An ordered monolayer of the thiol C18H38S (R-SH → RS* + ½ H2, R = octadecyl) on clean NiAl(110) surface (3.46 molecules/nm², 2 per cell) was studied in rev-vdW-DF2 (remark: this kind of calculation missed its lab check; such changes were mostly too negative), where its work function shift relative to the uncoated surface equals -1.30 eV.

Within optB88-vdW on rev-vdW-DF2 geometries, an ordered monolayer of the carboxylic acid C7H5F9O2 (R-COOH → RCOO* + ½ H2, R = 1H,1H,2H,2H-perfluorohexyl) on clean rhodium (111) surface (2.68 molecules/nm², 1 per cell) (remark: this kind of calculation missed its lab check; such changes were mostly too negative; noisy by about 0.05 eV) is found to have a work function shift relative to the uncoated surface of -0.46 eV.

Within rev-vdW-DF2, an ordered monolayer of the sulfonic acid C18H38O3S (R-SO3H → RSO3* + H*, R = octadecyl, H* on a surface anion) on clean β-Ga2O3(010) slab (4.37 molecules/nm², 3 per cell) (remark: this kind of calculation missed its lab check; such changes were mostly too negative) is found to have a Φ_coated − Φ_uncoated (step in E_vac at zero band bending) of -1.21 eV.

An ordered monolayer of the carboxylic acid C5H10O2 (R-COOH → RCOO* + H*, R = butyl, H* on a surface anion) on clean RuO2(110) surface (2.55 molecules/nm², 1 per cell) was studied in optB88-vdW on rev-vdW-DF2 geometries (remark: this kind of calculation missed its lab check; r2SCAN+rVV10's magnetism here may be an artefact; such changes were mostly too negative; noisy by about 0.05 eV; without spin, though the layer may be magnetic), where its work function shift relative to the uncoated surface equals -0.96 eV.

Within optB88-vdW on rev-vdW-DF2 geometries, an ordered monolayer of the thiol C10H5F17S (R-SH → RS* + H*, R = 1H,1H,2H,2H-perfluorodecyl, H* on a surface anion) on bare monoclinic ZrO2(001) (2.48 molecules per nm², 2 per cell) (remark: this kind of calculation missed its lab check; such changes were mostly too negative; the surface may rebuild to a lower form; includes a rearrangement of the surface) is found to have a Φ_coated − Φ_uncoated (step in E_vac at zero band bending) of 0.37 eV.

Within optB88-vdW on rev-vdW-DF2 geometries, an ordered monolayer of the carboxylic acid C12H25NO2 (R-COOH → RCOO* + H*, R = 11-aminoundecyl, H* on a surface anion) on bare (101)-oriented anatase TiO2 substrate (5.17 molecules/nm², 2 per cell) (remark: this kind of calculation missed its lab check; such changes were mostly too negative) is found to have a Φ_coated − Φ_uncoated (step in E_vac at zero band bending) of -0.43 eV.

Within optB88-vdW on rev-vdW-DF2 geometries, an ordered monolayer of the alkene C8H3F5 (Si-H* + R-CH=CH2 → Si-CH2CH2R*, R = pentafluorophenyl) on Si(111), with one H on each top Si atom (3.13 molecules per nm², 2 per cell) (remark: this kind of calculation missed its lab check; such changes were mostly too negative) is found to have a Φ_coated − Φ_uncoated (step in E_vac at zero band bending) of 0.92 eV.

An ordered monolayer of the thiol C7H8S (R-SH → RS* + H*, R = benzyl, H* on a surface anion) on clean wurtzite ZnO(10-10) (3.98 molecules/nm², 2 per cell) was studied in r2SCAN+rVV10 on rev-vdW-DF2 geometries (remark: this kind of calculation missed its lab check; such changes were mostly too negative), where its Φ_coated − Φ_uncoated (step in E_vac at zero band bending) equals -0.53 eV.

Within BEEF-vdW on rev-vdW-DF2 geometries, an ordered monolayer of the thiol C12H26S (R-SH → RS* + ½ H2, R = dodecyl) on bare Nb(110) (4.34 molecules per nm², 1 per cell) (remark: this kind of calculation missed its lab check; such changes were mostly too negative) is found to have a work function shift relative to the uncoated surface of -2.01 eV.

Within BEEF-vdW on rev-vdW-DF2 geometries, an ordered monolayer of the carboxylic acid C5H10O2 (R-COOH → RCOO* + ½ H2, R = butyl) on clean aluminum (111) surface (4.84 molecules/nm², 1 per cell) (remark: this kind of calculation missed its lab check; such changes were mostly too negative; a thicker slab binds a little more weakly) is found to have a work function shift relative to the uncoated surface of -1.69 eV.

An ordered monolayer of the phosphonic acid C12H24F3O3P (R-PO(OH)2 → RPO3H* + ½ H2, R = 12,12,12-trifluorododecyl) on clean nickel (111) surface (4.81 molecules/nm², 1 per cell) was studied in rev-vdW-DF2 (remark: this kind of calculation missed its lab check; such changes were mostly too negative), where its work function shift relative to the uncoated surface equals 0.69 eV.

Within optB88-vdW on rev-vdW-DF2 geometries, an ordered monolayer of the phosphonic acid C12H24F3O3P (R-PO(OH)2 → RPO3H* + ½ H2, R = 12,12,12-trifluorododecyl) on clean TiN(100) surface (3.74 molecules/nm², 1 per cell) (remark: this kind of calculation missed its lab check; such changes were mostly too negative; noisy by about 0.05 eV) is found to have a work function shift relative to the uncoated surface of 1.27 eV.